Task: estimate the rev-vdW-DF2//r2SCAN+rVV10 result for tricarbonyl(1,3-cyclohexadiene)ruthenium adsorbed on a full inhibitor layer of trimethoxy(propyl)silane (bound by Si(nPr)(OMe)3 + H* → SiC5H13O2* + CH4O; 2.8 per nm²) on a-SiO2 with an OH site density of 4.1 sites/nm² (1.45 nm² surface unit cell) (remark: not checked against measurements; one patch of a glass that a learned potential made; the slab has a lower form).
Answer: molecular adsorption energy (negative if bound) -0.53 eV

Q: What does r2SCAN+rVV10 give for RuO4 adsorbed on a full inhibitor layer of 3-hexyne (bound by hexyne → C6H9* + ½ H2; 3.2 per nm²), less one molecule per cell, on bare (0001) face of ruthenium (1.57 nm² surface unit cell) (remark: not checked against measurements)?
A: The molecular adsorption energy (negative if bound) is -4.02 eV.

Q: What does optB88-vdW//r2SCAN+rVV10 give for trichloro(cyclopentadienyl)hafnium adsorbed on a full inhibitor layer of aniline (bound by aniline → C6H6N* + ½ H2; 2.0 per nm²) on bare (110) face of tungsten (1.48 nm² surface unit cell) (remark: not checked against measurements; the adsorbed precursor has a lower state, perhaps behind a barrier)?
A: The molecular adsorption energy (negative if bound) is -0.84 eV.